First-principles data

| Compound | Space group | Theory | Result |
|---|---|---|---|
| Zn$_3$Ni$_{13}$ | I4/mmm | r2SCAN | root-mean-square Fermi velocity 3.72 10⁵ m/s; plasma frequency along a 5.21 eV; plasma frequency along b 5.21 eV; plasma frequency along c 4.65 eV |
| Co$_6$Mn$_5$Ge | Immm | r2SCAN | root-mean-square Fermi velocity 2.42 10⁵ m/s; plasma frequency along a 2.88 eV; plasma frequency along b 2.70 eV; plasma frequency along c 2.50 eV |
| HfZnAl | Cmmm | r2SCAN | root-mean-square Fermi velocity 5.47 10⁵ m/s; plasma frequency along a 3.29 eV; plasma frequency along b 5.01 eV; plasma frequency along c 3.83 eV |
| MnRh6Zn5 | Cmmm | r2SCAN | root-mean-square Fermi velocity 3.54 10⁵ m/s; plasma frequency along a 4.15 eV; plasma frequency along b 3.23 eV; plasma frequency along c 3.35 eV |
| FeCo6Al5 | P-3m1 | r2SCAN | root-mean-square Fermi velocity 3.29 10⁵ m/s; plasma frequency along a 3.65 eV; plasma frequency along b 3.65 eV; plasma frequency along c 0.40 eV |
| SrCu2Zn3 | P6/mmm | r2SCAN | root-mean-square Fermi velocity 7.55 10⁵ m/s; plasma frequency along a 5.87 eV; plasma frequency along b 5.87 eV; plasma frequency along c 8.12 eV |
| Ir$_6$MnRe | P$\bar{6}$m2 | r2SCAN | root-mean-square Fermi velocity 3.70 10⁵ m/s; plasma frequency along a 4.14 eV; plasma frequency along b 4.14 eV; plasma frequency along c 4.17 eV |
| Al$_{20}$V$_2$U | Fd$\bar{3}$m | r2SCAN | root-mean-square Fermi velocity 2.67 10⁵ m/s; plasma frequency along a 2.12 eV; plasma frequency along b 2.12 eV; plasma frequency along c 2.12 eV |
| SnNi$_3$ | P6$_3$/mmc | r2SCAN | root-mean-square Fermi velocity 3.92 10⁵ m/s; plasma frequency along a 3.37 eV; plasma frequency along b 3.37 eV; plasma frequency along c 5.25 eV |
| Rh5Si3 | Pbam | r2SCAN | root-mean-square Fermi velocity 2.72 10⁵ m/s; plasma frequency along a 3.03 eV; plasma frequency along b 2.12 eV; plasma frequency along c 3.00 eV |
| AlCo$_3$Fe$_2$ | P$\bar{3}$m1 | r2SCAN | root-mean-square Fermi velocity 9.39 10⁵ m/s; plasma frequency along a 5.88 eV; plasma frequency along b 5.88 eV; plasma frequency along c 4.80 eV |
| ZnIrHf | Pnma | r2SCAN | root-mean-square Fermi velocity 5.21 10⁵ m/s; plasma frequency along a 3.35 eV; plasma frequency along b 5.01 eV; plasma frequency along c 2.28 eV |
| CoAl2 | Fd-3m | r2SCAN | root-mean-square Fermi velocity 3.58 10⁵ m/s |
| B2 ZnNi | - | r2SCAN | root-mean-square Fermi velocity 7.16 10⁵ m/s; plasma frequency along a 6.49 eV; plasma frequency along b 6.49 eV; plasma frequency along c 6.49 eV |
| IrCo | P$\bar{6}$m2 | r2SCAN | root-mean-square Fermi velocity 5.21 10⁵ m/s; plasma frequency along a 6.75 eV; plasma frequency along b 6.75 eV; plasma frequency along c 5.24 eV |
| SnCoEr | Pnma | r2SCAN | root-mean-square Fermi velocity 1.90 10⁵ m/s; plasma frequency along a 1.42 eV; plasma frequency along b 1.60 eV; plasma frequency along c 1.56 eV |
| Ni$_5$Ge$_3$ | C2/c | r2SCAN | root-mean-square Fermi velocity 3.17 10⁵ m/s; plasma frequency along a 3.20 eV; plasma frequency along b 3.65 eV; plasma frequency along c 3.47 eV |
| Ir$_3$Y | R$\bar{3}$m | r2SCAN | root-mean-square Fermi velocity 2.67 10⁵ m/s; plasma frequency along a 2.97 eV; plasma frequency along b 2.97 eV; plasma frequency along c 3.39 eV |
| Al$_2$Ta | I4$_1$/amd | r2SCAN | root-mean-square Fermi velocity 4.35 10⁵ m/s; plasma frequency along a 3.20 eV; plasma frequency along b 3.20 eV; plasma frequency along c 2.56 eV |
| Al$_5$CuZr$_2$ | P4/mmm | r2SCAN | root-mean-square Fermi velocity 7.78 10⁵ m/s; plasma frequency along a 4.83 eV; plasma frequency along b 4.83 eV; plasma frequency along c 5.23 eV |
| ordered NiGe$_{0.25}$Si$_{0.75}$ | P2$_1$/m | r2SCAN | root-mean-square Fermi velocity 7.06 10⁵ m/s; plasma frequency along a 5.59 eV; plasma frequency along b 5.38 eV; plasma frequency along c 4.65 eV |
| fcc Ir | Fm$\bar{3}$m | r2SCAN | root-mean-square Fermi velocity 8.64 10⁵ m/s; plasma frequency along a 10.85 eV; plasma frequency along b 10.85 eV; plasma frequency along c 10.85 eV |
| Al$_4$Cu$_3$Fe | P4/mmm | r2SCAN | root-mean-square Fermi velocity 7.55 10⁵ m/s; plasma frequency along a 5.53 eV; plasma frequency along b 5.53 eV; plasma frequency along c 2.41 eV |
| Al$_2$BaSi$_2$ | I4/mmm | r2SCAN | root-mean-square Fermi velocity 6.33 10⁵ m/s; plasma frequency along a 3.00 eV; plasma frequency along b 3.00 eV; plasma frequency along c 2.76 eV |